OFR2 run on ordered Si0.625Ge0.375 (P-43m) (remark: doubtful: it includes the strain energy of another functional's geometry) finished: alloy formation energy referenced to the Fd-3m phases of germanium and silicon = 12.36 meV atom⁻¹